DFT (r2SCAN) gives a neutral Ti vacancy in ordered Ba₀.₅Sr₀.₅TiO₃ (space group #6) (supercell of 30 atoms) a computed maximum gap around the Fermi energy of 1.845 eV and a computed energy gap between occupied and unoccupied states of 0.000 eV. Measurements on Ba0.5Sr0.5TiO3 (alloy, Pm-3m) find an optical gap of 3.2 eV (film, spin-coated at 8000 rpm on Si, annealed at 850 C, Tauc plot from reflectance).
DFT (PBE) gives Br₂CuLi (space group #31) a computed maximum gap around the Fermi energy of 1.527 eV and a computed energy gap between occupied and unoccupied states of 1.527 eV.
DFT (PBEsol) predicts that a Ni dopant on a Li site (site 3 of 3) in Li₇O₆Ta (space group #146) (14.3% Ni substitution) (remark: doubtful) has a computed maximum gap around the Fermi energy of 1.048 eV.
DFT (r2SCAN) gives a Si dopant on a Ga site (site 1 of 3) in ordered Ga₀.₅Al₀.₅N (space group #8) (1 of 9 replaced) a computed maximum gap around the Fermi energy of 3.471 eV and a computed energy gap between occupied and unoccupied states of 0.000 eV.